* zinc-blende GaAs (F-43m), As on Ga's site next to Ga on As's site, charge +1, spin 1/2, about Cs symmetry, nucleus: As with 4 Ga at 2.45 to 2.46 Å, 3.97 Å from the atom with the most spin, mean of 2 alike: PBEsol on HSE06 geometries (remark: probably depends on the cell's size; sensitive to the k-mesh; rough, as it's sensitive to the k-mesh) quadrupole coupling constant e²qQ/h of ⁷⁵As -15.0 MHz